Formula & Symmetry & Theory & Remark & AuCoO$_2$–NaCoO$_2$ mixing energy (P63/mmc endmembers as reference) [meV atom⁻¹] \\
\hline
NaAu3Co4O8 & Imm2 & PET-OMAD-S (machine-learned potential) & doubtful: the cell and its end members may not have kept one structure & 45.51 \\
NaAuCo$_2$O$_4$ & No. 12 & GGA-PBEsol & doubtful: the cell and its end members may not have kept one structure & 93.73 \\